| Crystal | Space group | System | Theory | Remark | Result |
|---|---|---|---|---|---|
| ordered Sn0.5Ge0.25Si0.25 | Pmm2, #25 | (001) plane strained biaxially by +1.5% | GGA-PBEsol | - | density of states within about 0.2 eV of the Fermi energy 0.068 states/eV per atom; strain energy per atom 3.202 meV/atom; average in-plane normal stress (+ tensile, − compressive) 1.296 GPa |
| ordered W0.5Mo0.5O3 | P4/nmm, #129 | - | DFT-LDA | doubtful: it includes the strain energy of another functional's geometry | formation enthalpy -2.35 eV/atom |